DFT results

Cu7Ag (Fm-3m); r2SCAN; Drude plasma frequency 8.7 eV; Fermi-surface rms of the electron group velocity 1.12 ×10⁶ m/s; ħω_ln 17 meV; λ-weighted rms phonon frequency √⟨ω²⟩ 19 meV; λ⟨ω²⟩ 50 meV²; phonon energy at which the cumulative electron-phonon coupling λ(ω) reaches half its total 17 meV
BaAg2Ge2 (I4/mmm); r2SCAN; plasma frequency along the a axis 4.6 eV; plasma frequency ωp along c 6.1 eV
D023 ZrAl3 (I4/mmm); r2SCAN; plasma frequency along the a axis 4.8 eV; plasma frequency ωp along c 3.5 eV
Ba4Nb14O23 (Cmmm); PBEsol; plasma frequency along the a axis 1.4 eV; Drude plasma frequency along b 1.6 eV; plasma frequency ωp along c 3.1 eV